First-principles data

1. Al2InN3 in Cm, no. 8: LAK (remark: doubtful: it includes the strain energy of another functional's geometry) E_f -1.07 eV per atom
2. Ta2O5 in Cmmm, Sn substituting for Ta, 1 in 8: PET-OMAD-S (machine-learned potential) energy of substitution 6.01 eV
3. (11-20) F6RbSnTl surface in P3m1, no. 156, thickness t = 12.4 Å: HSE06 hybrid DFT CBM depth below vacuum 2.42 eV
4. (010) ordered Zr0.5Ti0.5O2 surface in P21/m, no. 11, thickness t = 7.2 Å: WC (remark: doubtful: it includes the strain energy of another functional's geometry) surface formation energy 0.85 J/m^2
5. (11-20) BiLaS3 surface in P3m1, no. 156, thickness t = 9.2 Å: GGA-PBE CBM depth below vacuum 3.24 eV
6. O6PbSrTiZr in Pmm2, no. 25: GGA-PBEsol (remark: doubtful) electron effective mass 0.75 m0
7. cesium chloride, (110) slab, ~8 Å thick, outermost Cs replaced by Tl: DFT-LDA CBM depth below vacuum 4.15 eV
8. indium arsenide, (110) slab, ~9 Å thick, outermost As replaced by Sb: PBE+D3(BJ) ionisation energy 4.42 eV